Calculated properties

formula, symmetry, method, result
CaCu₃Zn₂, P6/mmm, r²SCAN, share of sunlight that a flat surface absorbs 22 %; plasmonic quality −ε1/ε2 at 800 nm 2.51; reflectance at 800 nm 86 %; transmittance of daylight through a film 10 nm thick 49 %; contrast of the reflectance between polarisations at 800 nm 12 points; ratio of the second-greatest to the greatest of the three principal plasma energies 0.68
PdPtGa4, P4/mmm, r²SCAN, share of sunlight that a flat surface absorbs 22 %; plasmonic quality −ε1/ε2 at 633 nm 2.15; reflectance at 633 nm 81 %; transmittance of daylight through a film 10 nm thick 47 %
SrMgCd₂, Fm3̄m, r²SCAN, share of sunlight that a flat surface absorbs 28 %; plasmonic quality −ε1/ε2 at 300 nm 0.64; reflectance at 300 nm 50 %; transmittance of daylight through a film 10 nm thick 40 %
Bi₂O₂(BO₃), Cmc2₁, r²SCAN, share of sunlight that a flat surface absorbs 77 %; plasmonic quality −ε1/ε2 at 633 nm 0.00; reflectance at 633 nm 11 %; transmittance of daylight through a film 10 nm thick 82 %; contrast of the reflectance between polarisations at 633 nm 6 points; ratio of the second-greatest to the greatest of the three principal plasma energies 0.67
Na₅Li₂Hg, P4/nmm, r²SCAN, share of sunlight that a flat surface absorbs 9 %; plasmonic quality −ε1/ε2 at 555 nm 5.25; reflectance at 555 nm 89 %; transmittance of daylight through a film 10 nm thick 68 %; contrast of the reflectance between polarisations at 555 nm 6 points; ratio of the second-greatest to the greatest of the three principal plasma energies 1
CaPt₂B, P6₂22, r²SCAN, share of sunlight that a flat surface absorbs 44 %; plasmonic quality −ε1/ε2 at 633 nm 0.00; reflectance at 633 nm 54 %; transmittance of daylight through a film 10 nm thick 25 %; contrast of the reflectance between polarisations at 633 nm 9 points
LiAlB₄, P6/mmm, r²SCAN, share of sunlight that a flat surface absorbs 28 %; plasmonic quality −ε1/ε2 at 555 nm 0.71; reflectance at 555 nm 60 %; transmittance of daylight through a film 10 nm thick 60 %; contrast of the reflectance between polarisations at 555 nm 31 points; ratio of the second-greatest to the greatest of the three principal plasma energies 1
LiPtIn₂, Fm3̄m, r²SCAN, share of sunlight that a flat surface absorbs 35 %; plasmonic quality −ε1/ε2 at 633 nm 0.00; reflectance at 633 nm 38 %; transmittance of daylight through a film 10 nm thick 32 %; contrast of the reflectance between polarisations at 633 nm 0 points; ratio of the second-greatest to the greatest of the three principal plasma energies 1
ZrPtAl, Pnma, r²SCAN, share of sunlight that a flat surface absorbs 43 %; plasmonic quality −ε1/ε2 at 450 nm 0.00; reflectance at 450 nm 45 %; contrast of the reflectance between polarisations at 450 nm 14 points
SrCdBi₂, I4/mmm, r²SCAN, share of sunlight that a flat surface absorbs 49 %; plasmonic quality −ε1/ε2 at 532 nm 0.00; reflectance at 532 nm 47 %; transmittance of daylight through a film 10 nm thick 25 %; contrast of the reflectance between polarisations at 532 nm 6 points
BaIn₄, I4/mmm, r²SCAN, share of sunlight that a flat surface absorbs 37 %; plasmonic quality −ε1/ε2 at 532 nm 0.22; reflectance at 532 nm 62 %; transmittance of daylight through a film 10 nm thick 16 %; contrast of the reflectance between polarisations at 532 nm 1 points
BaPdGe, P2₁3, r²SCAN, share of sunlight that a flat surface absorbs 50 %; plasmonic quality −ε1/ε2 at 633 nm 0.00; reflectance at 633 nm 48 %; transmittance of daylight through a film 10 nm thick 26 %
MgCu2Al, Fm-3m, r²SCAN, share of sunlight that a flat surface absorbs 29 %; plasmonic quality −ε1/ε2 at 250 nm 1.02; reflectance at 250 nm 60 %; transmittance of daylight through a film 10 nm thick 11 %; contrast of the reflectance between polarisations at 250 nm 0 points; ratio of the second-greatest to the greatest of the three principal plasma energies 1
Nb₂Pd, I4/mmm, r²SCAN, share of sunlight that a flat surface absorbs 34 %; plasmonic quality −ε1/ε2 at 633 nm 0.14; reflectance at 633 nm 63 %; transmittance of daylight through a film 10 nm thick 16 %; contrast of the reflectance between polarisations at 633 nm 5 points; mean ε2 of the transitions between bands from 800 to 2500 nm 59.2
YMgIn, P-62m, r²SCAN, share of sunlight that a flat surface absorbs 41 %; plasmonic quality −ε1/ε2 at 633 nm 0.17; reflectance at 633 nm 60 %; transmittance of daylight through a film 10 nm thick 19 %
NbMo2Ga, P42/mmc, r²SCAN, share of sunlight that a flat surface absorbs 38 %; plasmonic quality −ε1/ε2 at 633 nm 0.00; reflectance at 633 nm 56 %; transmittance of daylight through a film 10 nm thick 16 %; contrast of the reflectance between polarisations at 633 nm 1 points; mean ε2 of the transitions between bands from 800 to 2500 nm 59.5
Mg₂PtSi, P6₃/mmc, r²SCAN, share of sunlight that a flat surface absorbs 52 %; plasmonic quality −ε1/ε2 at 633 nm 0.00; reflectance at 633 nm 48 %; transmittance of daylight through a film 10 nm thick 26 %; contrast of the reflectance between polarisations at 633 nm 8 points; ratio of the second-greatest to the greatest of the three principal plasma energies 1
PbPd₄Te₃, Imm2, r²SCAN, share of sunlight that a flat surface absorbs 33 %; plasmonic quality −ε1/ε2 at 633 nm 0.65; reflectance at 633 nm 64 %; transmittance of daylight through a film 10 nm thick 32 %; contrast of the reflectance between polarisations at 633 nm 9 points
YPd2Ga3, P6/mmm, r²SCAN, share of sunlight that a flat surface absorbs 39 %; plasmonic quality −ε1/ε2 at 800 nm 0.14; reflectance at 800 nm 52 %; transmittance of daylight through a film 10 nm thick 32 %
LuMgAl, P-62m, r²SCAN, share of sunlight that a flat surface absorbs 36 %; plasmonic quality −ε1/ε2 at 532 nm 0.56; reflectance at 532 nm 65 %; transmittance of daylight through a film 10 nm thick 19 %
Ba₂BiSb₂, Immm, r2SCAN+rVV10, share of sunlight that a flat surface absorbs 54 %; plasmonic quality −ε1/ε2 at 633 nm 0.00; reflectance at 633 nm 47 %; transmittance of daylight through a film 10 nm thick 36 %; contrast of the reflectance between polarisations at 633 nm 36 points; ratio of the second-greatest to the greatest of the three principal plasma energies 0.51
YGa₃, Pm3̄m, r²SCAN, share of sunlight that a flat surface absorbs 28 %; plasmonic quality −ε1/ε2 at 532 nm 0.73; reflectance at 532 nm 73 %; transmittance of daylight through a film 10 nm thick 12 %
YPd₂In, Fm3̄m, r²SCAN, share of sunlight that a flat surface absorbs 33 %; plasmonic quality −ε1/ε2 at 633 nm 1.46; reflectance at 633 nm 69 %; transmittance of daylight through a film 10 nm thick 62 %; contrast of the reflectance between polarisations at 633 nm 0 points; ratio of the second-greatest to the greatest of the three principal plasma energies 1
Ca2Ag2I, R-3m, r2SCAN+rVV10, share of sunlight that a flat surface absorbs 50 %; plasmonic quality −ε1/ε2 at 1550 nm 0.28; reflectance at 1550 nm 56 %; contrast of the reflectance between polarisations at 1550 nm 34 points